Computed values

Q: What does r2SCAN on HSE06 geometries give for the Sc–O complex (Sc<sub>Al</sub>–O<sub>N</sub>) in wurtzite AlN (charge 0, spin 1/2, about C1 symmetry, nucleus: Al with 3 N at 1.89 to 1.92 Å and 1 O at 1.96 Å, 2.94 Å from the atom with the most spin) (remark: the isotropic part lacks core polarization)?
A: The a<sub>iso</sub>(²⁷Al) is 116 MHz and the b(²⁷Al) = (A<sub>∥</sub> − A<sub>iso</sub>)/2 is 15.1 MHz.

Task: estimate the HSE06 result for the N–Mg complex (N<sub>O</sub>–Mg<sub>Al</sub>) in α-Al<sub>2</sub>O<sub>3</sub> (R-3c, #167) (charge +1, spin 1/2, about C1 symmetry, nucleus: Al with 6 O at 1.83 to 1.98 Å, 2.84 Å from the atom with the most spin) (remark: the isotropic part lacks core polarization).
Answer: a<sub>iso</sub>(²⁷Al) 18.7 MHz and b(²⁷Al) = (A<sub>∥</sub> − A<sub>iso</sub>)/2 2.43 MHz

Q: What does r2SCAN on HSE06 geometries give for the H–Al complex (H<sub>i</sub>–Al<sub>Y</sub>) in C-type Y<sub>2</sub>O<sub>3</sub> (charge 0, spin 1/2, on the Y site with 6 O at a mean 2.28 Å, about C1 symmetry, nucleus: Al with 4 O at 1.85 to 1.89 Å, part of the defect, 4.0 Å from the atom with the most spin) (remark: this charge is never the stable one; the isotropic part lacks core polarization)?
A: The a<sub>iso</sub>(²⁷Al) is -0.42 MHz and the b(²⁷Al) = (A<sub>∥</sub> − A<sub>iso</sub>)/2 is 0.34 MHz.